Computed values

Compound	Symmetry	System	Functional	Seebeck coefficient with 10¹⁹ electrons per cm³ at 300 K, with scattering in proportion to the density of states [μV/K]	Seebeck coefficient with 10¹⁹ holes per cm³ at 300 K, with scattering in proportion to the density of states [μV/K]
HI₂Lu	R3m, no. 160	temperature: 300, doping: 19	scattering in proportion to the density of states in r²SCAN with spin-orbit coupling	-416	305
BaCdTe₂	Pnma, no. 62	temperature: 300, bands: hse06, doping: 19	Boltzmann transport with scattering in proportion to the density of states (r²SCAN's bands fitted to HSE06's, with spin-orbit coupling)	-79	189